Calculated properties

Q: What does r2SCAN+rVV10 give for single Ca atom on a freestanding h-BN sheet, one layer thick, with one B atom removed (relaxed adsorption geometry)?
A: The Bader charge of Ca is 1.50 e, the Hirshfeld moment of Ca is 0.02 μB, the net spin moment is 1 μB and the shortest Ca-N distance is 2.13 Å.

Q: What does r2SCAN+rVV10 give for the reaction O-SiH(NMe2)2* + H2O + H2O → O-SiH(NMe2)(OH)* + HNMe2 + H2O (co-reactant's ligand exchange; following O-H* + SiH(NMe2)3 → O-SiH(NMe2)2* + HNMe2; the grafted Si is bonded to one O of the surface) on α-cristobalite SiO2(101) with 4.9 single Si-OH groups per nm² (lateral cell area of 1.63 nm²)?
A: The H-O distance at the transition state (a bond that the reaction forms) is 1.58 Å, the H-N distance at the transition state (a bond that the reaction forms) is 1.07 Å, the Si-O distance at the transition state (a bond that the reaction forms) is 2.31 Å, the O-H distance at the transition state (a bond that the reaction breaks, shorter of two) is 1.01 Å, the O-H distance at the transition state (a bond that the reaction breaks, longer of two) is 1.58 Å and the Si-N distance at the transition state (a bond that the reaction breaks) is 1.89 Å.

Task: estimate the DFT (LDA) result for rutile TiO2 with 1 Ge for Ti in 8 formula units ((110) film clamped to the lattice of RuO2, space group Cm, the ideal rutile cell's axes a ≤ b) (remark: not checked against measurements; for one orientation of the dopants; the cell is polar, so this may be a frozen ferroelectric's response; undoped rutile TiO2 comes out much too soft; includes local shifts around the defects).
Answer: ionic polarization from formal charges 7.4 μC/cm²

Q: What does PBEsol on HSE06 geometries give for a F_O center in rutile TiO2 (charge 0, spin 1/2, about Cs symmetry, nucleus: Ti with 5 O at 1.98 to 2.04 Å and 1 F at 2.08 Å, with the most spin) (remark: hardly checked against measurements for such a metal; much of the isotropic part may be the PAW potential's error; the orbital term is left out, and may be large)?
A: The isotropic ⁴⁷Ti hyperfine coupling a is 15.5 MHz.

Task: estimate the DFT-r2SCAN result for an O atom (neighbours Ga at 1.87 Å (which has 4 O), Zn at 1.91 Å (3 O), Zn at 1.96 Å (4 O); 2.8 Å from the defect) at an O vacancy (charge +1; the missing O was bonded to 4 Zn; nearest metals Zn at 1.8 Å, Zn at 2.0 Å, Zn at 2.1 Å, Ga at 2.9 Å and Zn at 3.0 Å) in Ga-Zn-O in the amorphous phase (Ga:Zn at. ratio 1:2) (remark: a learned potential made the glass; this form is never the stable one in HSE06).
Answer: net s spin on the atom (in its PAW sphere) 0.004 electrons and net p spin on the atom (in its PAW sphere) 0.044 electrons

Task: estimate the r2SCAN on r2SCAN+rVV10 geometries result for a C atom (in C5H9O2; bonded to H, O and 2 C) of reacted acetylacetone (enol) (turned into C5H9O2 (with H from the slab, on Si)) on H-terminated Si(100)-(2×1) (one H per dimer atom) (surface coverage 0.85 nm⁻²) (remark: other products may be lower).
Answer: Bader charge of C (ground state) 0.46 e, Bader charge of C (with the core hole, counting its charge) -0.60 e and adsorbate's gain of Bader electrons with the core hole (which overstates the charge transfer) 0.17

Task: estimate the ωB97X-D3(BJ) result for gaseous WCl5(SMe)⁺ (doublet, rearranged, cation of: pentachloro(methanethiolato)tungsten).
Answer: zero-point energy 1.293 eV

Task: estimate the DFT-r2SCAN result for an O_As center in CuAu-I Ga0.5Al0.5As (ordered alloy).
Answer: Bader charge of the O atom (defect charge +1) -1.70 e and Bader charge of the O atom (defect charge -1) -1.72 e

Task: estimate the harmonic transition-state theory on RPBE//rev-vdW-DF2 result for the surface reaction Co(cyclo[C(CHCH3)CHCHCHCH])_ads → Co_ads + cyclo[C(CHCH3)CHCHCHCH]_ads on Co(0001).
Answer: log10 of the forward rate constant in s⁻¹ (200 °C) 8.7, log10 of the forward rate constant in s⁻¹ (300 °C) 9.3, log10 of the forward rate constant in s⁻¹ (400 °C) 9.8 and log10 of the backward rate constant in s⁻¹ (300 °C, per site at unit coverages) 9.2

Q: What does harmonic transition-state theory on RPBE//rev-vdW-DF2 give for the decomposition of an adsorbed C6 chain to adsorbed CCCCC and a carbon adatom on silicon-terminated NiSi2(111) (chain-C6: a chain of bare carbon atoms) (remark: the surface itself rearranges; no saddle, and the path may rise further)?
A: The log10 of the forward rate constant in s⁻¹ (200 °C) is -2.7, the log10 of the forward rate constant in s⁻¹ (300 °C) is 0.1, the log10 of the forward rate constant in s⁻¹ (400 °C) is 2.2 and the log10 of the backward rate constant in s⁻¹ (300 °C, per site at unit coverages) is 10.7.

Task: estimate the optB88-vdW//rev-vdW-DF2 result for CH3CCHCCH3 adsorbed on Al-terminated RuAl(100) (remark: the same calculation in rev-vdW-DF2 missed its lab check).
Answer: formation energy (against CH4(g) and H2(g)) 4.36 eV

Q: What does scalar-relativistic MP2 give for a pair of neutral Se and Rh atoms in vacuum (collision: head-on, energy: CM frame, electronic state: lowest found) (remark: not checked against measurements; far from CCSD(T), as second order isn't enough)?
A: The distance of closest approach (at 10 eV) is 1.512 Å.

Q: What does DFT-r2SCAN give for an O atom (bonded to 1 In and 2 Ga; to 2 In and 2 Ga without the defect; 2.96 Å from the defect) at an O vacancy holding one H (charge +1; as H on metal; the missing O was bonded to 1 In and 2 Ga; nearest metals Ga at 1.8 Å, Ga at 2.2 Å, In at 2.5 Å, Ga at 2.8 Å and In at 3.6 Å) in In-Ga-O in the amorphous phase (In:Ga at. ratio 1:1) (remark: such values missed their lab check; a learned potential made the glass)?
A: The quadrupole coupling C_Q of ¹⁷O is 5.15 MHz and the field-gradient asymmetry η is 0.06.

Q: What does PBEsol ΔSCF on r2SCAN+rVV10 geometries give for a surface Ti atom (bonded to 5 N, and to N of the adsorbate; level with the adsorbate-free surface's top heavy atom; one of 2 alike) beside the adsorbed product of the step HfCp(NMe2)3 → Hf(C5H5)(NMe2)2* + NMe2* on bare TiN(100) surface (surface coverage 0.86 nm⁻²) (remark: its lab check passed, but had no case like this; the program warned about the relaxation's electronic state; the product may have lower forms)?
A: The core-level Ti 2p3/2 binding-energy shift (relative to the substrate's own line) is -0.03 eV.

Task: estimate the r2SCAN-D4//ωB97X-D3(BJ) result for the gas-phase ion-pair formation e⁻ + SiCl3(OSiMe3) → SiCl3⁻ + OSiMe3⁺ (rearranged) + e⁻ (remark: not checked against measurements).
Answer: thermochemical threshold energy at 0 K 8.99 eV

Task: estimate the r2SCAN+rVV10//rev-vdW-DF2 result for dissociation of adsorbed CH3C(CH2)(CH3)N into CH3C(CH2)CH3* and N* on Si-terminated t-WSi2(112) (tetragonal) (remark: not checked against measurements).
Answer: reaction energy (each species adsorbed separately) 0.12 eV

Task: estimate the harmonic transition-state theory on rev-vdW-DF2 result for BH2Cl* dissociation to BHCl* + H* at the (110) surface of molybdenum (remark: this method missed its lab check on barriers).
Answer: log10 of the forward rate constant in s⁻¹ (200 °C) 9.2, log10 of the forward rate constant in s⁻¹ (300 °C) 10.0, log10 of the forward rate constant in s⁻¹ (400 °C) 10.6, log10 of the backward rate constant in s⁻¹ (300 °C, per site at unit coverages) 8.5 and log10 of the reaction probability per collision from the gas (300 °C) 0.0

Q: What does r2SCAN+SOC + Boltzmann transport with a constant mean free path give for Zr5Rh2In4 intermetallic [#55] (geometry optimized at the r²SCAN level, axis convention c < a < b) (remark: the same calculation in r2SCAN missed its lab check; so anisotropic that a polycrystal's value can lie far from the mean)?
A: The apparent carrier density from the size of the mean Hall coefficient at 295 K is 0.187 ×10²² cm⁻³ and the Hall mobility at 295 K per nm of mean free path is 9.33 cm²/(V s).

Task: estimate the PBEsol ΔSCF on r2SCAN+rVV10 geometries result for a C atom (in CO2; bonded to 2 O, and to O of the surface) of reacted CO2 (turned into CHO3 (with OH from the slab, on Al)) on amorphous Al2O3 with 7.2 OH groups/nm² (surface coverage 0.90 nm⁻²) (remark: not checked against measurements; one small patch, and a learned potential made the glass; the surface is metastable, as it has a lower form; other products may be lower; less sure, as electrons probably drifted into a level that the hole pulls down).
Answer: core-level C 1s binding-energy shift (relative to C bonded to 2 O in gaseous CO2) -2.13 eV

Q: What does RPBE//rev-vdW-DF2 give for the decomposition of adsorbed SiCl4 to adsorbed SiCl3 and adsorbed Cl on silicon-terminated HfSi(210) (indexed with b < c < a) (remark: the saddle is mainly another motion than the bond's breaking; the reactant is unbound in this method, so this means little)?
A: The activation barrier from the adsorbed reactant is 0.45 eV.

Q: What does DFT-HSE06 give for a substitutional nitrogen impurity (N_O) in amorphous InGaZnO4 (O site, original bond lengths 1.89 Å (Ga), 2.07 Å (Zn), 2.13 Å (In), 2.15 Å (Zn)) (remark: a learned potential made the glass; not checked against measurements, and a related check on crystals missed; a single hole may be bound too weakly; one site in one model)?
A: The effective correlation energy U is 0.03 eV.

Task: estimate the harmonic transition-state theory on rev-vdW-DF2 result for CHC(O)CH2O* dissociation to CH2C(CH)O* + O* at the (111) surface of copper (remark: this method missed its lab check on barriers).
Answer: log10 of the forward rate constant in s⁻¹ (200 °C) 2.3, log10 of the forward rate constant in s⁻¹ (300 °C) 4.2, log10 of the forward rate constant in s⁻¹ (400 °C) 5.6 and log10 of the backward rate constant in s⁻¹ (300 °C, per site at unit coverages) 8.2

Q: What does LAK on r2SCAN geometries give for an O atom (bonded to 1 In and 3 Zn; 2.96 Å from the defect) (the lower in coupling of 2 such) at an O vacancy holding one H (charge +1; as H on metal; the missing O was bonded to 4 Zn; nearest metals Zn at 1.9 Å, Zn at 2.0 Å, Zn at 2.0 Å, Zn at 2.8 Å and Zn at 3.1 Å) in In-Zn-O in the amorphous phase (In:Zn at. ratio 1:5) (remark: such values missed their lab check; a learned potential made the glass)?
A: The quadrupole coupling C_Q of ¹⁷O is -1.54 MHz.

Task: estimate the r2SCAN+rVV10+SOC result for free-standing hexagonal BN monolayer with one B atom replaced by Ag (remark: the conduction band edge is a weakly bound state; such values missed their lab check).
Answer: transition level below conduction band (+1/0) 5.88 eV, transition level below conduction band (0/-1) 2.40 eV and transition level below conduction band (-1/-2) -0.14 eV